DFT results

ilmenite-type ZnMnO3 was studied in r²SCAN+U, where its square root of the c-axis mean-square displacement (MSD) of Zn at 298 K equals 0.083 Å, its u_rms of Zn perpendicular to c at 298 K equals 0.074 Å, its square root of the c-axis mean-square displacement (MSD) of Mn at 298 K equals 0.061 Å, its u_rms of Mn perpendicular to c at 298 K equals 0.055 Å, its square root of the c-axis mean-square displacement (MSD) of O at 298 K equals 0.076 Å and its u_rms of O perpendicular to c at 298 K equals 0.070 Å.
Within r2SCAN, EuMoO4F (P2_1/c) is found to have a root-mean-square displacement of europium atoms along a at 298 K of 0.079 Å, an rms displacement of Eu along the b axis at 298 K of 0.082 Å, a square root of the c-axis mean-square displacement (MSD) of Eu at 298 K of 0.072 Å, a root-mean-square displacement of molybdenum atoms along a at 298 K of 0.083 Å, an rms displacement of Mo along the b axis at 298 K of 0.073 Å and a square root of the c-axis mean-square displacement (MSD) of Mo at 298 K of 0.081 Å.
Cs2SiS3 (C2/m) was studied in r²SCAN+rVV10, where its root-mean-square displacement of sulfur atoms along a at 298 K equals 0.172 Å, its rms displacement of S along the b axis at 298 K equals 0.160 Å and its square root of the c-axis mean-square displacement (MSD) of S at 298 K equals 0.159 Å.
Within r²SCAN+rVV10, RbSm2Ag3Se5 (Cmcm) is found to have a root-mean-square displacement of rubidium atoms along a at 298 K of 0.145 Å, an rms displacement of Rb along the b axis at 298 K of 0.139 Å, a square root of the c-axis mean-square displacement (MSD) of Rb at 298 K of 0.154 Å, a root-mean-square displacement of silver atoms along a at 298 K of 0.130 Å, an rms displacement of Ag along the b axis at 298 K of 0.131 Å and a square root of the c-axis mean-square displacement (MSD) of Ag at 298 K of 0.142 Å.
Within r²SCAN+U, Ni2Si(P2O7)2 (C2/c) is found to have a root-mean-square displacement of phosphorus atoms along a at 298 K of 0.068 Å, an rms displacement of P along the b axis at 298 K of 0.073 Å, a square root of the c-axis mean-square displacement (MSD) of P at 298 K of 0.069 Å, a root-mean-square displacement of oxygen atoms along a at 298 K of 0.091 Å, an rms displacement of O along the b axis at 298 K of 0.098 Å and a square root of the c-axis mean-square displacement (MSD) of O at 298 K of 0.097 Å.
Within r²SCAN+U, SrZnMn(PO4)2 (P-1) is found to have a root-mean-square displacement of oxygen atoms along a at 298 K of 0.095 Å, an rms displacement of O along the b axis at 298 K of 0.101 Å and a square root of the c-axis mean-square displacement (MSD) of O at 298 K of 0.100 Å.
Bi2FeO(SeO3)2Cl3 (P2_1/m) was studied in r²SCAN+U+rVV10, where its root-mean-square displacement of oxygen atoms along a at 298 K equals 0.108 Å, its rms displacement of O along the b axis at 298 K equals 0.100 Å and its square root of the c-axis mean-square displacement (MSD) of O at 298 K equals 0.109 Å.
Within r2SCAN, CaRuO3 (Pnma) is found to have a root-mean-square displacement of oxygen atoms along a at 298 K of 0.078 Å, an rms displacement of O along the b axis at 298 K of 0.079 Å and a square root of the c-axis mean-square displacement (MSD) of O at 298 K of 0.078 Å.
Within r²SCAN+rVV10, Sc3In3ZrSe8 (R-3m) is found to have a square root of the c-axis mean-square displacement (MSD) of Sc at 298 K of 0.110 Å, a u_rms of Sc perpendicular to c at 298 K of 0.091 Å, a square root of the c-axis mean-square displacement (MSD) of In at 298 K of 0.181 Å, a u_rms of In perpendicular to c at 298 K of 0.162 Å, a square root of the c-axis mean-square displacement (MSD) of Zr at 298 K of 0.104 Å and a u_rms of Zr perpendicular to c at 298 K of 0.092 Å.
Within r²SCAN+rVV10, wurtzite CdS is found to have a square root of the c-axis mean-square displacement (MSD) of Cd at 298 K of 0.140 Å, a u_rms of Cd perpendicular to c at 298 K of 0.135 Å, a square root of the c-axis mean-square displacement (MSD) of S at 298 K of 0.124 Å and a u_rms of S perpendicular to c at 298 K of 0.122 Å.
Within r2SCAN, GdY3O6 (C2) is found to have a root-mean-square displacement of gadolinium atoms along a at 298 K of 0.062 Å, an rms displacement of Gd along the b axis at 298 K of 0.062 Å, a square root of the c-axis mean-square displacement (MSD) of Gd at 298 K of 0.062 Å, a root-mean-square displacement of yttrium atoms along a at 298 K of 0.063 Å, an rms displacement of Y along the b axis at 298 K of 0.063 Å and a square root of the c-axis mean-square displacement (MSD) of Y at 298 K of 0.063 Å.
betaI-Li2CoSiO4 was studied in r²SCAN+U, where its root-mean-square displacement of lithium atoms along a at 298 K equals 0.103 Å, its rms displacement of Li along the b axis at 298 K equals 0.102 Å, its square root of the c-axis mean-square displacement (MSD) of Li at 298 K equals 0.105 Å, its root-mean-square displacement of cobalt atoms along a at 298 K equals 0.076 Å, its rms displacement of Co along the b axis at 298 K equals 0.080 Å and its square root of the c-axis mean-square displacement (MSD) of Co at 298 K equals 0.085 Å.
Ba3AlS4Br (Pnma) was studied in r²SCAN+rVV10, where its root-mean-square displacement of barium atoms along a at 298 K equals 0.111 Å, its rms displacement of Ba along the b axis at 298 K equals 0.099 Å, its square root of the c-axis mean-square displacement (MSD) of Ba at 298 K equals 0.115 Å, its root-mean-square displacement of aluminum atoms along a at 298 K equals 0.096 Å, its rms displacement of Al along the b axis at 298 K equals 0.087 Å and its square root of the c-axis mean-square displacement (MSD) of Al at 298 K equals 0.092 Å.
Within r2SCAN, Ba3Zr2TiO9 (P-3m1) is found to have a square root of the c-axis mean-square displacement (MSD) of Ba at 298 K of 0.079 Å, a u_rms of Ba perpendicular to c at 298 K of 0.078 Å, a square root of the c-axis mean-square displacement (MSD) of Zr at 298 K of 0.055 Å, a u_rms of Zr perpendicular to c at 298 K of 0.056 Å, a square root of the c-axis mean-square displacement (MSD) of Ti at 298 K of 0.065 Å and a u_rms of Ti perpendicular to c at 298 K of 0.064 Å.
Within r2SCAN, Ba2Y3Si2O8F5 (Pba2) is found to have a root-mean-square displacement of barium atoms along a at 298 K of 0.091 Å, an rms displacement of Ba along the b axis at 298 K of 0.093 Å, a square root of the c-axis mean-square displacement (MSD) of Ba at 298 K of 0.093 Å, a root-mean-square displacement of yttrium atoms along a at 298 K of 0.066 Å, an rms displacement of Y along the b axis at 298 K of 0.066 Å and a square root of the c-axis mean-square displacement (MSD) of Y at 298 K of 0.079 Å.
double perovskite Sr2InOsO6 was studied in r2SCAN, where its root-mean-square displacement of osmium atoms along a at 298 K equals 0.052 Å, its rms displacement of Os along the b axis at 298 K equals 0.053 Å, its square root of the c-axis mean-square displacement (MSD) of Os at 298 K equals 0.053 Å, its root-mean-square displacement of oxygen atoms along a at 298 K equals 0.087 Å, its rms displacement of O along the b axis at 298 K equals 0.092 Å and its square root of the c-axis mean-square displacement (MSD) of O at 298 K equals 0.089 Å.
Ag2Nb4O11 (Cc) was studied in r2SCAN, where its root-mean-square displacement of silver atoms along a at 298 K equals 0.153 Å, its rms displacement of Ag along the b axis at 298 K equals 0.139 Å, its square root of the c-axis mean-square displacement (MSD) of Ag at 298 K equals 0.146 Å, its root-mean-square displacement of niobium atoms along a at 298 K equals 0.079 Å, its rms displacement of Nb along the b axis at 298 K equals 0.071 Å and its square root of the c-axis mean-square displacement (MSD) of Nb at 298 K equals 0.081 Å.
Within r2SCAN, RbBe2PH2 (Cmcm) is found to have a root-mean-square displacement of rubidium atoms along a at 298 K of 0.152 Å, an rms displacement of Rb along the b axis at 298 K of 0.139 Å, a square root of the c-axis mean-square displacement (MSD) of Rb at 298 K of 0.148 Å, a root-mean-square displacement of beryllium atoms along a at 298 K of 0.117 Å, an rms displacement of Be along the b axis at 298 K of 0.135 Å and a square root of the c-axis mean-square displacement (MSD) of Be at 298 K of 0.099 Å.
NaErGeO4 (Pnma) was studied in r2SCAN, where its root-mean-square displacement of germanium atoms along a at 298 K equals 0.066 Å, its rms displacement of Ge along the b axis at 298 K equals 0.074 Å, its square root of the c-axis mean-square displacement (MSD) of Ge at 298 K equals 0.066 Å, its root-mean-square displacement of oxygen atoms along a at 298 K equals 0.086 Å, its rms displacement of O along the b axis at 298 K equals 0.091 Å and its square root of the c-axis mean-square displacement (MSD) of O at 298 K equals 0.084 Å.
Within r2SCAN, BiMgVO5 (P2_1/c) is found to have a root-mean-square displacement of vanadium atoms along a at 298 K of 0.077 Å, an rms displacement of V along the b axis at 298 K of 0.066 Å, a square root of the c-axis mean-square displacement (MSD) of V at 298 K of 0.070 Å, a root-mean-square displacement of oxygen atoms along a at 298 K of 0.099 Å, an rms displacement of O along the b axis at 298 K of 0.096 Å and a square root of the c-axis mean-square displacement (MSD) of O at 298 K of 0.100 Å.
Rb2Ni2TeO6 (C2/m) was studied in r²SCAN+U, where its root-mean-square displacement of tellurium atoms along a at 298 K equals 0.060 Å, its rms displacement of Te along the b axis at 298 K equals 0.055 Å, its square root of the c-axis mean-square displacement (MSD) of Te at 298 K equals 0.069 Å, its root-mean-square displacement of oxygen atoms along a at 298 K equals 0.080 Å, its rms displacement of O along the b axis at 298 K equals 0.077 Å and its square root of the c-axis mean-square displacement (MSD) of O at 298 K equals 0.086 Å.
Within r²SCAN+U, MgCoP4O12 (C2/c) is found to have a root-mean-square displacement of phosphorus atoms along a at 298 K of 0.074 Å, an rms displacement of P along the b axis at 298 K of 0.070 Å, a square root of the c-axis mean-square displacement (MSD) of P at 298 K of 0.077 Å, a root-mean-square displacement of oxygen atoms along a at 298 K of 0.097 Å, an rms displacement of O along the b axis at 298 K of 0.101 Å and a square root of the c-axis mean-square displacement (MSD) of O at 298 K of 0.099 Å.
Within r2SCAN, Cs2LiGaF6 (P-3m1) is found to have a square root of the c-axis mean-square displacement (MSD) of F at 298 K of 0.135 Å and a u_rms of F perpendicular to c at 298 K of 0.141 Å.
K2Pb(OH)6 (R-3) was studied in r2SCAN, where its square root of the c-axis mean-square displacement (MSD) of H at 298 K equals 0.168 Å and its u_rms of H perpendicular to c at 298 K equals 0.168 Å.
ZnBeGe2N4 (I-4) was studied in r2SCAN, where its square root of the c-axis mean-square displacement (MSD) of N at 298 K equals 0.061 Å and its u_rms of N perpendicular to c at 298 K equals 0.060 Å.
RbFe2F6 (Pnma) was studied in r²SCAN+U, where its root-mean-square displacement of rubidium atoms along a at 298 K equals 0.168 Å, its rms displacement of Rb along the b axis at 298 K equals 0.179 Å, its square root of the c-axis mean-square displacement (MSD) of Rb at 298 K equals 0.144 Å, its root-mean-square displacement of iron atoms along a at 298 K equals 0.099 Å, its rms displacement of Fe along the b axis at 298 K equals 0.089 Å and its square root of the c-axis mean-square displacement (MSD) of Fe at 298 K equals 0.092 Å.
Within r2SCAN, AlSnSbO6 (P-31c) is found to have a square root of the c-axis mean-square displacement (MSD) of Al at 298 K of 0.066 Å, a u_rms of Al perpendicular to c at 298 K of 0.054 Å, a square root of the c-axis mean-square displacement (MSD) of Sn at 298 K of 0.049 Å, a u_rms of Sn perpendicular to c at 298 K of 0.051 Å, a square root of the c-axis mean-square displacement (MSD) of Sb at 298 K of 0.054 Å and a u_rms of Sb perpendicular to c at 298 K of 0.046 Å.
Within r²SCAN+rVV10, Sr5P8 (C2/m) is found to have a root-mean-square displacement of strontium atoms along a at 298 K of 0.109 Å, an rms displacement of Sr along the b axis at 298 K of 0.095 Å, a square root of the c-axis mean-square displacement (MSD) of Sr at 298 K of 0.111 Å, a root-mean-square displacement of phosphorus atoms along a at 298 K of 0.087 Å, an rms displacement of P along the b axis at 298 K of 0.088 Å and a square root of the c-axis mean-square displacement (MSD) of P at 298 K of 0.091 Å.
LiErP4O12 (C2/c) was studied in r2SCAN, where its root-mean-square displacement of phosphorus atoms along a at 298 K equals 0.071 Å, its rms displacement of P along the b axis at 298 K equals 0.074 Å, its square root of the c-axis mean-square displacement (MSD) of P at 298 K equals 0.077 Å, its root-mean-square displacement of oxygen atoms along a at 298 K equals 0.097 Å, its rms displacement of O along the b axis at 298 K equals 0.097 Å and its square root of the c-axis mean-square displacement (MSD) of O at 298 K equals 0.098 Å.
Within r2SCAN, La2O2Te (P63/mmc) is found to have a square root of the c-axis mean-square displacement (MSD) of La at 298 K of 0.070 Å, a u_rms of La perpendicular to c at 298 K of 0.075 Å, a square root of the c-axis mean-square displacement (MSD) of O at 298 K of 0.084 Å, a u_rms of O perpendicular to c at 298 K of 0.095 Å, a square root of the c-axis mean-square displacement (MSD) of Te at 298 K of 0.076 Å and a u_rms of Te perpendicular to c at 298 K of 0.086 Å.
MnVO(PO4) (P-1) was studied in r²SCAN+U, where its root-mean-square displacement of manganese atoms along a at 298 K equals 0.073 Å, its rms displacement of Mn along the b axis at 298 K equals 0.086 Å, its square root of the c-axis mean-square displacement (MSD) of Mn at 298 K equals 0.088 Å, its root-mean-square displacement of vanadium atoms along a at 298 K equals 0.064 Å, its rms displacement of V along the b axis at 298 K equals 0.070 Å and its square root of the c-axis mean-square displacement (MSD) of V at 298 K equals 0.067 Å.
Within r²SCAN+U, Bi3FeO7 (P2_1) is found to have a root-mean-square displacement of oxygen atoms along a at 298 K of 0.102 Å, an rms displacement of O along the b axis at 298 K of 0.099 Å and a square root of the c-axis mean-square displacement (MSD) of O at 298 K of 0.098 Å.